Calculations on LiLaAu2Zn2 (C2/m) with r2SCAN yield a mean density of states in a window of roughly ±0.4 eV centred on E$_{F}$ of 0.503 states/eV per atom, a G$_{VRH}$ of 20.43 GPa, an aggregate Young's modulus Y (VRH) of 56.41 GPa, a Voigt-Reuss-Hill Poisson ratio ν$_{VRH}$ of 0.381, an aggregate compressional wave velocity V$_{P}$ of 3.364 km/s and a transverse elastic wave velocity in the polycrystal of 1.477 km/s.
With HSE06+BSE, we obtain for a sheet of hexagonal PbO (lead(II) oxide) (P6$_{3}$mc) (1 layer) a lowest direct exciton binding energy of 1.149 eV and a first bright exciton energy E$_{X}$ of 2.675 eV.
Calculations on a $\mathrm{Al_{Ti}}^{0}$ center (15-fold site) in orthorhombic AlTi$_{3}$O (Cmcm) (30-atom cell) with HISS yield a mean density of states in a window of roughly ±0.4 eV centred on E$_{F}$ of 0.388 states/eV per atom.
With rVV10, we obtain for a $\mathrm{I_{Se}}$ center (site 8 of 8) in monoclinic Ga$_{3}$In$_{5}$Se$_{8}$ (Pm) (1 in 16) a substitution energy of 0.70 eV.
With LDA, we obtain for a $\mathrm{P_{S}}$ center (site 4 of 5) in trigonal Mo$_{3}$ZrS$_{5}$Te$_{3}$ (P3m1) (1 in 20) (remark: doubtful: it includes the strain energy of another functional's geometry) a substitution energy of 1.98 eV.
Calculations on the (100) surface plane of tetragonal SnGaCu$_{2}$La (P4/nmm) (6.6 Å film) with HSE06 (remark: doubtful: it includes the strain energy of another functional's geometry) yield a surface energy σ of 1.26 J m⁻².
With HSEsol, we obtain for a $\mathrm{Zr_{Hf}}$ center in tetragonal TaHfGe (I4/mmm) (25% Zr) a mean density of states in a window of roughly ±0.4 eV centred on E$_{F}$ of 0.357 states/eV per atom.
With r2SCAN, we obtain for a $\mathrm{Se_{S}}$ center (4-fold site) in tetragonal Co$_{8}$RuS$_{8}$ (I4/mmm) (1 in 16) a substitution energy of 0.72 eV.
Calculations on a $\mathrm{Te_{Pt}}^{0}$ center (site 4 of 4) in trigonal Pt$_{2}$Se$_{3}$Te (P3m1) (36-atom cell, from the pure elements) with BEEF-vdW (remark: doubtful: it includes the strain energy of another functional's geometry) yield a ΔE$_{f}$ of 1.76 eV.
Calculations on monoclinic CoLaAs$_{2}$ (C2/m) with r2SCAN yield a lattice parameter a of 5.743 Å, a unit-cell parameter b of 5.743 Å and a unit-cell parameter c of 10.29 Å.
Calculations on orthorhombic lanthanum indate (Pnma) with r2SCAN-L (remark: doubtful: it includes the strain energy of another functional's geometry) yield an enthalpy of formation of -2.75 eV atom⁻¹.
With PET-OMat-S (machine-learned potential), we obtain for a $\mathrm{V_{Cu}}^{0}$ center in tetragonal SnCuPd$_{2}$ (P4/mmm) (32-atom cell, from the pure elements) a ΔE$_{f}$ of 0.42 eV.